Computed values

Task: estimate the LAK on r2SCAN geometries result for a Zn atom (bonded to 4 O at 1.91 to 2.06 Å) in amorphous gallium-zinc oxide (1:5 Ga:Zn) (non-defective cell, melt-quench realization 5) (remark: such values missed their lab check; a learned potential made the glass).
Answer: quadrupole coupling C_Q of ⁶⁷Zn -21.8 MHz

Q: What does HSE06 on r2SCAN+rVV10 geometries give for bilayer GaSe-type Ga2SSe, AbbA CbbC stacking, top layer flipped relative to the bottom one so that S faces S, top layer S-Ga-Ga-Se from the bottom (sites labeled bottom to top, uppercase for anions and lowercase for cations) (remark: not checked against measurements)?
A: The valence band maximum relative to the vacuum above (at 0.14 of the way from Γ to K) is -6.128 eV, the share of the valence band maximum on layer 1 from the bottom is 50 %, the share of the valence band maximum on layer 2 from the bottom is 50 %, the conduction band minimum relative to the vacuum above (at M) is -3.467 eV, the share of the conduction band minimum on layer 1 from the bottom is 50 % and the share of the conduction band minimum on layer 2 from the bottom is 50 %.

Q: What does HSE06 ΔSCF on r2SCAN+rVV10 geometries give for a Hf atom (in a molecule with no bond to the surface; bonded to 4 N) of intact adsorbed Hf(NEtMe)4 on hydroxyl-covered (0001) face of alpha-Al2O3 bearing 15.3 bridged OH groups per square nanometre (adsorbed at a surface density of 0.73 × 10¹⁴ per cm²) (remark: not checked against measurements; less sure for a transition metal in a compound)?
A: The core-level Hf 4f7/2 binding-energy shift (relative to Hf bonded to 4 N in gaseous Hf(NEtMe)4) is -0.30 eV.

Q: What does ωB97M-V/C-PCM//B3LYP-D4 give for F⁻ attack on a SiF3-OSiH3 cluster representing SiO2 with Si–O bond rupture in aqueous medium (plus 4 explicit H2O, etchant conc. 1 M, proceeding associatively) (remark: this method missed its lab check; the change with temperature is unreliable)?
A: The log10 of the Eyring rate per bond in s⁻¹ (80 °C, 1 mol/L of etchant) is 7.0.

Task: estimate the RPBE//r2SCAN+rVV10 result for the removal of one surface atom as H2O(g) on rearranged hydroxylated h-La2O3(0001) (OH-terminated) + 5.0 adsorbed HF/nm² (1.20 nm² supercell) (remark: not checked against measurements; a rebuilt layer, which a real surface needn't reach; an upper bound).
Answer: removal energy (at the easiest site found, with any ligands taken from the surface) 0.86 eV

Task: estimate the r²SCAN result for a N interstitial in cubic boron nitride (spin magnetic moments of 2 and 1 μB in charge states +1 and 0, respectively) (remark: this method missed its lab check).
Answer: transition level above valence band (+1/0) 1.32 eV and transition level below conduction band (+1/0) 3.68 eV

Q: What does optB88-vdW//rev-vdW-DF2 give for the reaction ScCp2Cl* → Sc(cyclo[CCHCHCHCH])CpCl* + H* on Al/Sc-terminated Al3Sc(111) precovered with 10.3 H per nm² (supercell area of 2.03 nm²) (remark: the same calculation in rev-vdW-DF2 missed its lab check on clean surfaces' barriers)?
A: The activation barrier from the adsorbed reactant is 1.26 eV and the energy of the transition state less that on the clean surface, both relative to the gas is 0.73 eV.

Task: estimate the r2SCAN on HSE06 geometries result for the Te–Zn complex (Te(Si)–Zn(Si)) in elemental silicon (charge +1, spin 1/2, about Cs symmetry, nucleus: Zn with 3 Si at 2.32 to 2.39 Å and 1 Te at 2.69 Å, part of the defect, 2.39 Å from the atom with the most spin) (remark: probably depends on the cell's size; the isotropic part lacks core polarization).
Answer: isotropic ⁶⁷Zn hyperfine coupling a -12.5 MHz and axial ⁶⁷Zn hyperfine coupling b (A∥ = a + 2b) 7.92 MHz